DFT results

At the r²SCAN level, Mo on the Sc site in rock-salt scandium mononitride (sublattice concentration 1/16) shows a lattice constant a of 4.475 Å, a mean distance from the doped site to its 6 nearest neighbours of 2.180 Å and a change in volume per atom of -1.536 %.
According to MACE-MPA-0 (machine-learned potential), a neutral Ba vacancy in Ba2LuBiO6 in Fm-3m (30-atom cell, from the pure elements) has a formation energy of 8.0 eV.
At the rev-vdW-DF2 level, TiIrGa5 in P4/mmm (remark: doubtful: it includes the strain energy of another functional's geometry) shows a formation energy of -0.3 eV/atom.
At the GGA-PBEsol level, a neutral Ru-on-Ga antisite defect in cubic RuCoGa2 in Fm-3m, #225 (calculated in a cell of 32 atoms) shows a density of states within about 0.4 eV of the Fermi level of 0.570 states/eV per atom, a spin polarisation near the Fermi level of -8.96 %, a net spin moment of the cell of 2.287 μB and a largest spin moment on one atom of 1.276 μB.
According to PET-OMAD-S (machine-learned potential), orthorhombic cesium lead iodide dibromide in Cmc21, #36 has a shear modulus (Hill average) of 5.31 GPa, a Young's modulus (Hill average) of 14.24 GPa, a highest zone-centre vibration of the computed cell of 136.0 cm⁻¹, an energy of mixing from CsPbI3 and CsPbBr3 in the Cmcm structure of 3.104 meV/atom, a Poisson's ratio (Hill average) of 0.340 and a longitudinal speed of sound in a polycrystal of 2.045 km/s.
At the GGA-PBEsol level, monoclinic Ta2V2C3(001) in C2/m, #12 (14.9 Å thick film) shows a work function of 3.8 eV.
At the PET-OMAD-S (machine-learned potential) level, orthorhombic Mg2La4IrRh5Ga8 in Fmm2, #42 (remark: doubtful: it relaxed to a cell whose proportions differ from the given one's by over 8%) shows a highest zone-centre vibration of the computed cell of 286.7 cm⁻¹ and an energy of mixing from MgLa2Ir3Ga4 and MgLa2Rh3Ga4 in the P-4m2 structure of -2.965 meV/atom.
According to GGA-PBEsol, the (100) surface of Ta3Pd in Cmmm (8.6 Å film) has a density of states within about 0.2 eV of the Fermi level of 1.039 states/eV per atom.